C4H2N4S4 (space group C2/c), at 4.5 GPa
functional: r2SCAN+D3(BJ)
remark: doubtful
harmonic mean of the directional hole effective masses: 2.228 m0

C20H16 (space group P-1), at 4.5 GPa
functional: rVV10
remark: doubtful: the cell isn't fully relaxed
harmonic mean of the directional hole effective masses: 2.131 m0

TaNbI6Br2 (space group C2), -0.75% uniaxial strain along [010]
functional: rVV10
remark: doubtful: the gap is so narrow that the bands may be inverted
harmonic mean of the directional hole effective masses: 0.687 m0

C18H8Se4 (space group P2_1/c)
functional: TASK
harmonic mean of the directional hole effective masses: 1.339 m0

LiBiO3 (space group R3c)
functional: DFT-r2SCAN
harmonic mean of the directional hole effective masses: 1.993 m0

CdAuF5 (space group P-1)
functional: DFT-PBEsol
harmonic mean of the directional hole effective masses: 1.966 m0
GH: 11.95 GPa
Hill-averaged Young's modulus: 30.62 GPa
Poisson's ratio (Voigt–Reuss–Hill average): 0.281
polycrystalline longitudinal sound velocity: 2.602 km/s

YbBr2 (space group P-3m1)
functional: r2SCAN+D3(BJ)
remark: doubtful: two programs disagree under rVV10
harmonic mean of the directional hole effective masses: 7.780 m0

InAlSb2 (space group R3m), +2% biaxial strain in the (0001) plane
functional: DFT-r2SCAN
harmonic mean of the directional hole effective masses: 0.287 m0
strain energy per atom: 8.284 meV/atom
avg. in-plane stress (+ = tension): 1.989 GPa

Al2NP (space group Pmma)
functional: r2SCAN+D3(BJ)
remark: doubtful: the cells may differ in a second way, such as a distortion that only some of them made, so their differences needn't come from the stated change
harmonic mean of the directional hole effective masses: 0.239 m0

La2TaNbO8 (space group C2), +1.6% biaxial strain in the (100) plane, other dimensions held
functional: TASK
remark: doubtful
harmonic mean of the directional hole effective masses: 1.812 m0

C7H4BrNS (space group P21)
functional: r2SCAN+D3(BJ)-ATM
remark: doubtful
harmonic mean of the directional hole effective masses: 4.192 m0

Cs4Pb4I3Cl9 (space group Pm), +1% biaxial strain in the (100) plane
functional: DFT-PBEsol
harmonic mean of the directional hole effective masses: 1.706 m0
strain energy per atom: 0.367 meV/atom
avg. in-plane stress (+ = tension): 0.192 GPa

CsCdInP2 (space group C2/m)
functional: DFT-r2SCAN
harmonic mean of the directional hole effective masses: 0.788 m0

Cs3Na2Cl3IBr (space group I-4m2), on the lattice of Cs3Ag2Cl3IBr
functional: DFT-PBEsol
harmonic mean of the directional hole effective masses: 0.828 m0

SrHgGeSe4 (space group Ama2), at 3 GPa
functional: HLE16
harmonic mean of the directional hole effective masses: 0.774 m0

K6H4ClF (space group C2/m)
functional: DFT-PBEsol
remark: doubtful
harmonic mean of the directional hole effective masses: 2.847 m0

eitelite Na2MgC2O6
functional: DFT-PBEsol
remark: doubtful
harmonic mean of the directional hole effective masses: 6.436 m0

K2AuGaF6 (space group C2/m)
functional: DFT-HSE06
remark: doubtful
harmonic mean of the directional hole effective masses: 8.709 m0

Cs2US4 (space group I4/mmm)
functional: DFT-PBEsol
harmonic mean of the directional hole effective masses: 0.820 m0
GH: 12.87 GPa
Hill-averaged Young's modulus: 33.68 GPa
elastic stiffness constant C11: 92.46 GPa
elastic stiffness constant C12: 11.38 GPa

NaMg2AlSeS3 (space group Cm), +1% biaxial strain in the (010) plane
functional: GLLB-SC
remark: doubtful
harmonic mean of the directional hole effective masses: 2.053 m0

PtZrTiSe6 (space group Cm)
functional: rev-vdW-DF2
remark: doubtful: the gap is so narrow that the bands may be inverted
harmonic mean of the directional hole effective masses: 0.484 m0

K2PdZn2Cl8 (space group C2/m)
functional: DFT-HSE06
remark: doubtful
harmonic mean of the directional hole effective masses: 2.550 m0

ZnGaNO (space group Pca2_1), +3% uniaxial strain along [100]
functional: DFT-PBEsol
harmonic mean of the directional hole effective masses: 0.405 m0
strain energy per atom: 6.447 meV/atom
uniaxial stress (tension positive): 6.143 GPa

Sr3PbO4 (space group Pm-3m)
functional: DFT-PBEsol
harmonic mean of the directional hole effective masses: 0.159 m0